Computed values

monoclinic zirconia, diffusion of interstitial Sb, -1 charge state by r²SCAN (remark: this method missed its lab check) => (1 0 0) in-plane migration barrier 1.68 eV
cubic As4Ba4Ti (210) surface (No. 218), terminated by BaAs (out of Ba5As) over Ba4As (out of Ba5As), BaAs, BaAs5, Ti, Ba5As (out of Ba5As2) and Ba2As5 and, on the other side, terminated by As (out of Ba5As2) over Ba, As, Ba (out of Ba5As), Ti, 4 Ba (out of Ba5As) and As by r2SCAN+rVV10 => γ_avg 0.80 J/m^2, filled surface-state level above Ev 0.46 eV, depth of empty surface states below the conduction band minimum 0.70 eV, mean direction-averaged surface stress (tensile positive) 0.3 N/m
hafnon (hafnium silicate), La replacing Hf neighboring La replacing Hf by HSE06 (remark: shallow levels aren't counted) => highest stable q 1 e, q_min (most negative stable charge) -2 e
Fe0.233Ta0.767B (No. 63), random-alloy phase by r²SCAN => alloy mixing energy E_mix 99.6 meV per atom, alloy interaction parameter 1.114 eV per shared site, net magnetic spin moment μ_spin 0.30 Bohr magnetons per atom, crystallographic density Dx 12.58 g/cc, (V − V_Vegard)/V_Vegard 2.9 %
rhombohedral CdHgSeTe (10-11) surface (No. 160), terminated by Te over Cd by r2SCAN+rVV10 => E_vac − EF 5.0 eV
monoclinic B2Pd5 (No. 15), neutral missing B atom, B-rich by r²SCAN => ΔEf 0.8 eV
monoclinic C5Ti6 (10-1) surface (No. 12), terminated by Ti over Ti4C5 by r²SCAN => out-of-plane displacement of outer titanium atoms (positive away from the slab centre) -0.10 Å
cubic La3O6Y (No. 206), v_O migration, ion charge: -2, path: the easiest by r2SCAN on a learned potential's paths => E_mig 0.75 eV
trigonal AlO3Si (No. 162), missing O atom by r2SCAN with HSE06 band edges => no. of unpaired e⁻ (charge +2) 0.00, no. of unpaired e⁻ (charge +1) 1, no. of unpaired e⁻ (charge 0) 0.00, no. of unpaired e⁻ (charge -1) 1, no. of unpaired e⁻ (charge -2) 0.00
orthorhombic magnesium silicon nitride (No. 33), native Si interstitial by r2SCAN with HSE06 band edges => transition level ε(0/-) measured from the VBM 3.92 eV, transition level ε(0/-) measured down from the CBM 1.61 eV, transition level ε(-/2-) measured from the VBM 4.39 eV, transition level ε(-/2-) measured down from the CBM 1.14 eV
NaInS2 (R-3m), (10-11) surface, ending in half a plane of Na over S, from the bulk band edges by HSE06 => ionization potential 5.7 eV
monoclinic La2O9SiTi2 (No. 12), N replacing O, site 4i at 0.47 0 0.81 by DD-RSH-CAM => transition level ε(3+/2+) measured from the VBM 2.09 eV, transition level ε(3+/2+) measured down from the CBM 3.45 eV